Calculated properties

* trigonal ZnHgCdTe₃ [P3m1], neutral Te monovacancy (site 1 of 6), supercell of 36 atoms: DFT-LDA calculated gap between the highest occupied and lowest unoccupied levels 0.060 eV
* orthorhombic Ge₂TiSiO₈ [Pmmm]: rigid-ion Morse (force field) volume per atom 9.4 Å^3/atom